First-principles data

## gallium mononitride, (Mn_Ga + In_Ga) complex, charge -1, spin 5/2, about Cs symmetry, nucleus: Ga with 4 N at 1.90 to 1.96 Å, 3.18 Å from the atom with the most spin, mean of 2 alike
HSE06 results
remark: the isotropic part lacks core polarization
principal ⁶⁹Ga hyperfine value (smallest in size): 7.31 MHz
principal ⁶⁹Ga hyperfine value (middle in size): 8.16 MHz
principal ⁶⁹Ga hyperfine value (largest in size): 9.36 MHz